Calculated properties

Within PBE+D3(BJ), 1T-TaS2 (space group P-3m1) is found to have an electronic density of states near the Fermi level (within about 0.2 eV) of 0.466 states/eV per atom and a ⟨v_F⟩ of 5.587 10⁵ m/s.

TaNbN2 (space group Cm) was studied in r²SCAN, where its cell parameter a equals 7.700 Å, its b lattice parameter equals 2.946 Å and its unit-cell parameter c equals 7.701 Å.

Within LDA, ZrMoSe2Te2 (space group Pm) (remark: doubtful: it includes the strain energy of another functional's geometry) is found to have a formation energy of -0.67 eV/atom.

Within PW91, the gold(110) surface (space group Fm-3m) (8.7 Å thick film) (remark: doubtful: it includes the strain energy of another functional's geometry) is found to have a surface energy per unit area of 0.88 J/m^2. As measured, Au (Fm-3m) has a mean surface energy of 1.41 J/m² (near melting point).